Calculated properties

r²SCAN predicts that Y2Mg3Ag2 in C2/m has an interstitial electron count per f.u. of 0.14.